r²SCAN+rVV10 gives the etch step *NH + HF(g) → F (on 1 Si) + *NH-H (HF splitting its H-F bond; once the site has reacted with 1 HF) on adsorbate-free β-Si₃N₄(101̄0) (lateral cell size: 1.32 nm²) (remark: the surface is metastable, as it has a lower form; charges from the smooth valence density) a Bader charge of the reacting N atom at the transition state of -1.98 e, a Bader charge of the reacting Si atom at the transition state of 3.13 e, a Bader charge of the reacting F atom at the transition state of -0.81 e and a Bader charge of the reacting H atom at the transition state of 0.74 e.